DFT results

Compound & Symmetry & System & Functional & Remark & Result \\
\hline
Ti2PdS6 & P-1 & sheet, 3 layers & HSE12 & - & ionization energy 6.42 eV \\
WC-type tungsten mononitride & - & cadmium substituting for tungsten, 1 out of 18 & optB88-vdW & - & DOS within ~0.4 eV of E$_{F}$ 0.396 states/eV per atom \\
SnMgP & R-3m, No. 166 & (10-11) surface plane, 7.6 Å thick & r2SCAN & - & DOS within ~0.2 eV of E$_{F}$ 0.431 states/eV per atom \\
Mo$_{3}$Ta$_{4}$ & I4/mmm, No. 139 & neutral molybdenum monovacancy (site 2 of 2), supercell size: 35 atoms, chemical potential limit: Mo-rich & HSE06 & doubtful: it includes the strain energy of another functional's geometry & formation energy E$_{f}$ 3.35 eV \\
Al$_{6}$CoSi$_{2}$ & P31m, No. 157 & germanium substituting for silicon, 1 out of 12 & LDA & doubtful: it includes the strain energy of another functional's geometry & energy of substitution -0.03 eV \\
Mg7In2 & P-31m & (11-20) surface, 8.3 Å film & r2SCAN & doubtful: the cells may differ in a second way, such as a distortion that only some of them made, so their differences needn't come from the stated change & DOS within ~0.2 eV of E$_{F}$ 0.347 states/eV per atom \\
AuAgBa$_{2}$Sb$_{2}$ & P-6m2, No. 187 & silicon substituting for antimony (next to 3 Ag), 1 out of 8 & r2SCAN & - & DOS within ~0.4 eV of E$_{F}$ 0.222 states/eV per atom \\
Y$_{4}$LaP$_{5}$ & Immm, No. 71 & (010) surface plane, 11.4 Å thick & SevenNet-0 (machine-learned potential) & - & surface energy 0.67 J m⁻² \\